formula & space group & functional & formation energy from the elements [eV per atom] & measured \\
\hline
Mn$_{2}$Si$_{3}$O$_{8}$ & P$\bar{4}$ & DFT-r2SCAN & -2.65 & - \\
Ag$_{2}$ZnIn & Fm$\bar{3}$m & r2SCAN+rVV10 & 0.02 & - \\
MgSe & I$\bar{4}$3m & r2SCAN+rVV10 & -1.30 & MgSe (phase not stated): formation enthalpy = -272.9 kJ/mol, or -1.414 eV/atom \\
YReNSeF$_{2}$ & C2/m & r2SCAN+rVV10 & -2.33 & - \\